amorphous In-Ga oxide (In:Ga = 2:1), Ga atom (bonded to 4 O; 3.49 Å from the defect) at an O vacancy (charge 0; the missing O was bonded to 4 In; nearest metals In at 1.8 Å, In at 1.9 Å, In at 2.4 Å, In at 2.5 Å and Ga at 3.5 Å) / r2SCAN meta-GGA (remark: such values missed their lab check; a learned potential made the glass) / ⁷¹Ga quadrupolar coupling constant C_Q 23.3 MHz / electric-field-gradient (EFG) asymmetry η 0.17
monoclinic hafnia [P2₁/c, #14], zirconium-on-hafnium substitution neighboring copper at an interstitial site (Zr_Hf–Cuᵢ), charge +2, spin 1/2, about C1 symmetry, nucleus: O with 1 Cu at 1.90 Å and 3 Hf at 2.14 to 2.20 Å, 1.9 Å from the atom with the most spin, the lower in isotropic coupling's size of 2 such / PBEsol on HSE06 geometries / ¹⁷O isotropic hyperfine coupling constant -26.1 MHz / ¹⁷O dipolar hyperfine coupling T (A∥ = a_iso + 2T) -18.9 MHz / ¹⁷O nuclear quadrupole coupling e²Qq/h -3.68 MHz / Voronoi spin population of the atom 0.112 electrons
amorphous In-Zn mixed oxide with a molar In-to-Zn ratio of 1:1, O atom (bonded to 3 In; to 4 In without the defect; 2.71 Å from the defect) at an O vacancy (charge +2; the missing O was bonded to 4 In; nearest metals In at 2.3 Å, In at 2.5 Å, In at 2.7 Å, In at 2.8 Å and Zn at 3.1 Å) / r2SCAN meta-GGA (remark: such values missed their lab check; a learned potential made the glass; includes a lasting rearrangement of the glass) / oxygen-17 quadrupolar coupling C_Q 5.06 MHz / electric-field-gradient (EFG) asymmetry η 0.07
vanadium aluminum carbide (V₂AlC) [P6₃/mmc, #194], O bound to the C vacancy, O in 6-fold V coordination / PBEsol on rescaled r2SCAN geometries (remark: not checked against measurements) / interstitial O–vacancy binding energy without zero-point correction (positive = attractive) 1.50 eV / O–vacancy binding energy (relative to interstitial O, positive for attraction, with r2SCAN ZPE correction) 1.50 eV
ferroelectric Pca2_1 ZrO₂(001) film sandwiched between Ta(110) electrodes under short-circuit conditions, 8 cation layers thick, bcc Ta strained to match the film, single domain with abrupt interfaces, polarization relative to cubic fluorite / RPBE on r2SCAN+rVV10 geometries (remark: not checked against measurements) / out-of-plane internal field E_int in the film (positive if parallel to the polarization) 2.6 MV/cm
TaSi2 [P6222], Cl migration by the interstitial mechanism, in the fastest direction, within the (001) plane, under 1 bar each of HCl and H2, as if the solution stayed dilute and no compound formed / r2SCAN + harmonic transition-state theory (remark: not checked against measurements; one saddle of the network is mostly a move of host atoms, with an assumed prefactor) / common logarithm of the permeability coefficient in atoms per metre per second at 100 °C -97.1 / common logarithm of the permeability coefficient in atoms per metre per second at 400 °C -46.2 / common logarithm of the permeability coefficient in atoms per metre per second at 800 °C -22.6
bare NiSi(010), in the setting Pnma, whose b is the shortest axis, Si atom (bonded to 3 H and N, and to 2 Ni of the surface) of intact adsorbed SiH3(NEt2), coverage 0.89 per nm² / r2SCAN ΔSCF on r2SCAN+rVV10 geometries (remark: its lab check passed, but had no case like this; the thin slab distorts; the surface is metastable, as it has a lower form) / Si 2p3/2 core-level binding energy (CLBE, Fermi-level reference, aligned to one measured peak) 101.01 eV / silicon 2p3/2 core-electron binding energy shift (ΔCEBE) from the same level in the substrate 1.44 eV / initial-state Si 2p3/2 chemical shift referenced to the substrate signal 0.77 eV / core-hole screening contribution to the Si 2p3/2 BE shift relative to the substrate signal 0.67 eV
single W atom inserted into an amorphous SiCN:H network with 39 at.% H, averaged over the lowest-energy site in each cell / HSE06 on r2SCAN geometries (remark: not checked against measurements; the glass is a bond-switching model; inside a band) / ε(3+/2+) − E_v -0.09 eV
RuAl(110) with 1.0 Cl per nm² on its terrace, etch step *Ru + *Cl → RuCl(g) (the Ru is an adatom, and takes Cl from the terrace), A = 1.00 nm² per surface cell / rev-vdW-DF2//r2SCAN+rVV10 (remark: not checked against measurements; its electronic state is in doubt; r2SCAN+rVV10's magnetism here may be an artefact) / activation energy barrier 0.29 eV / activation energy of the reverse reaction, measured from the adsorbed products 0.59 eV
H2O2 adsorbed on bare In0.5Ga0.5As(110), coverage 0.69 per nm², intact / HSE06-D3//r2SCAN+rVV10 (remark: the same calculation in r2SCAN+rVV10 missed its lab check; the alloy is an ordered stand-in; at best metastable, as a reacted form is lower in r2SCAN+rVV10) / energy of adsorption, negative when adsorption is favorable -0.84 eV
gas-phase ligand exchange MoCp2Cl2 + Al(CH3)3 → Mo(CH3)Cp2Cl + Al(CH3)2Cl / ωB97X-D3(BJ) / distance between the newly bonded Mo and C atoms in the first product 2.21 Å / Mayer bond order of the new Mo-C bond in the first product 0.98 / Hirshfeld charge of Mo in the first product 0.49 e / length of the new aluminum–chlorine bond in the second reaction product 2.11 Å / Al–Cl Mayer bond order in the second product (new bond) 1.14 / partial atomic charge of aluminum in the second product (Hirshfeld method) 0.58 e
(0001) face of β-Si₃N₄ bearing 6.0 NH₂ and 6.0 NH per 100 Å², reaction N-Zr(NEtMe)3* + N2H4 → N-Zr(NEtMe)2(NHNH2)* + HNEtMe (co-reactant's ligand exchange; following N-H* + Zr(NEtMe)4 → N-Zr(NEtMe)3* + HNEtMe; the grafted Zr is bonded to one NH and one NH2 of the surface), lateral cell size 1.50 nm² / HSE06-D3(BJ)//r2SCAN+rVV10 (remark: not checked against measurements) / reaction energy after byproduct desorption, relative to the separated reactants 0.30 eV / energy of reaction ΔE_r at the most favourable site studied (reactants and products both separated) -0.41 eV / ΔE_rxn from separated reactants to products still adsorbed on the surface 0.23 eV / volatile by-product desorption energy 0.07 eV